First-principles data

| compound | case | theory | remark | result |
|---|---|---|---|---|
| elementary step *NH + *O → *OH + *N on the Ni-terminated (100) surface of δ-phase Ni2Si (b < a < c setting) | - | optB88-vdW//rev-vdW-DF2 | not checked against measurements | energy change of the surface reaction, each species adsorbed on its own 0.51 eV |
| amorphous HfO2 surface bearing 6.7 OH groups per nm² | reaction OH* + benzotriazole → C6H4N3* + H2O, 1.19 nm² of surface per supercell | ωB97M-V//r2SCAN+rVV10 | not checked against measurements; one patch of a glass that a learned potential made; other bonds change too | ΔE_r for forming the adsorbed products from the non-interacting reactants -1.13 eV; overall energy change of reaction from isolated reactants to isolated products 0.67 eV; by-product desorption energy 1.81 eV |
| reaction AlH2(acac)* → AlH2* + acac* on Al-terminated RuAl(100) | acac: acetylacetonate | optB88-vdW//rev-vdW-DF2 | this method puts whole depositions too far uphill | energy change of the surface reaction, each species adsorbed on its own 1.04 eV |
| (0001)-oriented β-Si3N4 surface exposing 6.0 Si-H sites/nm² and 6.0 NH sites/nm² | reaction Si-H* + aniline → Si-NHPh* + H2, 1.50 nm² of surface per supercell | ωB97M-V//r2SCAN+rVV10 | not checked against measurements | ΔE_r for forming the adsorbed products from the non-interacting reactants -0.79 eV; overall energy change of reaction from isolated reactants to isolated products -0.68 eV; by-product desorption energy 0.11 eV |
| reaction Al(N(CH3)2)(CH3)2* → Al(CH3)2* + N(CH3)2* on Mo(110) | - | r2SCAN+rVV10//rev-vdW-DF2 | this method puts whole depositions too far uphill | energy change of the surface reaction, each species adsorbed on its own 0.01 eV |
| Me-amd* + SiH3* formation from SiH3N(C(CH3)(NCH3))(CH3)* on a (10-15)-oriented Ru surface | Me-amd: N,N'-dimethylacetamidinate | RPBE//rev-vdW-DF2 | not checked against measurements | energy change of the surface reaction, each species adsorbed on its own -0.63 eV |
| surface reaction SiF2_ads → SiF_ads + F_ads on NiSi(111), Ni/Si termination | - | RPBE//rev-vdW-DF2 | not checked against measurements | energy change of the surface reaction, each species adsorbed on its own -0.59 eV |
| Al(CH3)2Cl* → Al(CH3)2* + Cl* on the Al-terminated θ-CuAl2(001) surface | - | RPBE//rev-vdW-DF2 | this method puts whole depositions too far uphill | energy change of the surface reaction, each species adsorbed on its own 0.33 eV |
| surface reaction CH3O_ads → HCHO_ads + H_ads on NiAl(110), Al/Ni termination | - | RPBE//rev-vdW-DF2 | not checked against measurements | energy change of the surface reaction, each species adsorbed on its own 0.78 eV |
| breakup of surface-bound C2H4 into an adsorbed CH2CH fragment and one hydrogen adatom on the scandium/silicon-terminated (010) face of ScSi (c the shortest axis, b the longest) | - | RPBE//rev-vdW-DF2 | not checked against measurements | energy change of the surface reaction, each species adsorbed on its own 0.10 eV |
| the reaction CHCHCCHCHC* → CCHCHC* + C2H2* on W(110) | - | r2SCAN+rVV10//rev-vdW-DF2 | not checked against measurements | energy change of the surface reaction, each species adsorbed on its own -1.41 eV |
| *CHCHCHCHC → *CHCCHCHC + *H over Ni(111) | - | rev-vdW-DF2 | not checked against measurements | energy change of the surface reaction, each species adsorbed on its own -0.28 eV |
| the reaction Al(CH3)3I* + TaI4* → Al(CH3)2I* + Ta(CH3)I4* on Al-terminated Al3Ta(110) | - | RPBE//rev-vdW-DF2 | this method puts whole depositions too far uphill | energy change of the surface reaction, each species adsorbed on its own 0.65 eV |
| the reaction PH* → H* + P* on Si-terminated CoSi2(111) | - | r2SCAN+rVV10//rev-vdW-DF2 | not checked against measurements | energy change of the surface reaction, each species adsorbed on its own -0.09 eV |
| SiN* dissociation to N* and Si* on the Al/Rh-terminated RhAl(110) surface | - | optB88-vdW//rev-vdW-DF2 | not checked against measurements | energy change of the surface reaction, each species adsorbed on its own 0.54 eV |
| Co(CH2CHCH2)* → Co(CH2CHCH)* + H* on Si-precovered Co/Si-terminated CoSi(100) (15.4 Si/nm²) | slab area 1.17 × 10⁻¹⁴ cm² per cell | RPBE//rev-vdW-DF2 | this method puts whole depositions too far uphill; the surface itself rearranges; the layer rearranges into a higher form than its reference, and a lower one may exist | energy change of the surface reaction, each species adsorbed on its own 0.13 eV |